diamond cubic Si [Fd-3m], C on Si's site next to interstitial C, charge 0, spin 1, about D2d symmetry, nucleus: Si with 4 Si at 2.35 to 2.36 Å, 7.22 Å from the atom with the most spin, mean of 8 alike by DD-PBE0 on HSE06 geometries -> net spin on the atom (in its Voronoi cell) 0.008 electrons